HSE06 run on O dangling bond (backed by one Si) with added CH3 near the interface of SiO2 on the polar faces of 4H-SiC, 3.3 Å into the a-SiO2 from interface 1, (0001) Si face of 4H-SiC in contact with SiO2 (remark: one site in one model; a lower structure may be missing; this method missed its lab check) finished: Et − Ev (+2/0), 4H-SiC = 0.69 eV